| Compound | Symmetry | Case | Functional | Remark | Result |
|---|---|---|---|---|---|
| orthorhombic Mo₂C | Pbcn | one B atom captured by the C monovacancy, B adjacent to 6 Mo | r²SCAN | - | QTAIM atomic charge q(B) -1.10 e; volume of the B atom's Bader basin 9.0 Å³ |
| hexagonal BN | - | C incorporated on the N sublattice (C_N), at the measured lattice, charge +1, atom: B with 2 N at 1.43 Å and 1 C at 1.53 Å, 1.5 Å from the defect | r²SCAN | - | ground-state Bader charge of B 2.13 e |
| an extra B atom in amorphous Ti37Al27C36 | - | in one cell, at the most stable site, with nearby atoms C 1.53, C 1.68, Ti 2.23, Ti 2.32, Ti 2.38, Ti 2.40, Ti 2.41, Ti 2.54, Ti 2.66 Å away | r²SCAN | a most stable site has a host atom moved to another place, and a lower one may have been missed; a learned potential made the glass | Bader charge Q_B of boron 0.15 e; approximate volume change per added B atom 4.0 Å³; largest single-atom displacement in the host matrix (species: C) 2.07 Å |
| hexagonal WC | P6̄m2 | interstitial B atom (Bᵢ), lowest-energy site, B coordinated by 3 C | r²SCAN | - | QTAIM atomic charge q(B) 0.73 e; volume of the B atom's Bader basin 4.3 Å³ |
| wurtzite BeO | P6₃mc | B incorporated on the Be sublattice (B_Be), charge -3, atom: B with 1 O at 1.38 Å and 4 Be at 1.77 to 2.06 Å, part of the defect | r²SCAN | - | ground-state Bader charge of B -0.66 e |
| interstitial B in amorphous Mo₂C | - | initially placed in the largest voids and relaxed, averaged over sites | r²SCAN | a learned potential made the glass | q_Bader(B) at the lowest-barrier saddle point -0.16 e; volume of the Bader basin of B at the easiest hop's saddle 8.1 Å³; μ(B) at the saddle point, lowest-barrier hop 0 Bohr magnetons; nearest-neighbour distance of B at the saddle point of the lowest-barrier hop 1.70 Å |